First-principles data

According to PBEsol, NiAu (001) [C2/m, monoclinic] (film 17.1 angstroms in thickness) has a surface energy γ of 1.6 J/m^2.